Calculated properties

crystal & space group & case & method & remark & surface energy [J/m²] \\
\hline
Al₄CdPt (11-20) surface & R-3m & t_film = 4.3 Å & PBEsol & - & 1.15 \\
CuSeS (100) surface & Pca2₁ & t_film = 6.0 Å & PBE & - & 0.17 \\
InCuSSe (11-20) surface & R3m & t_film = 6.0 Å & PET-MAD-S 1.6 (machine-learned potential) & - & 0.43 \\
FeSi-type OsSi & P213 & (001) surface, 7.2 Å film & PBE & - & 2.52 \\
Ca₂Sr₃O₅ (010) surface & C2/m & t_film = 7.0 Å & PBE & doubtful: it includes the strain energy of another functional's geometry & 1.34 \\
niobium tetratelluride (110) surface & P4/mcc & t_film = 9.4 Å & PET-OMat-S (machine-learned potential) & - & 0.06 \\
bismuth arsenide (100) surface & C2/m & t_film = 7.2 Å & PBE & doubtful: it includes the strain energy of another functional's geometry & 0.12 \\
GeSi₂N₄ (010) surface & P2₁/m & t_film = 7.5 Å & PET-OMat-S (machine-learned potential) & - & 2.41 \\
PtTiSi₂ (100) surface & Pmn2₁ & t_film = 6.1 Å & PBE & - & 1.09 \\
InGaAlN3 & Cm & (010) surface, 14.7 Å film & PBE & doubtful: it includes the strain energy of another functional's geometry & 1.52 \\
CdMgS₂ (11-20) surface & R3m & t_film = 8.1 Å & LDA & doubtful: it includes the strain energy of another functional's geometry & 0.63 \\
SnSiO₄ (010) surface & P2₁2₁2 & t_film = 9.8 Å & SevenNet-0 (machine-learned potential) & - & 0.71 \\